DFT results

* (110)-oriented ordered In0.5Ga0.5 surface (Pm-3m), slab thickness = 12.5 Å: GGA-PBE (remark: doubtful) density of states within about 0.2 eV of the Fermi level 0.510 states/eV per atom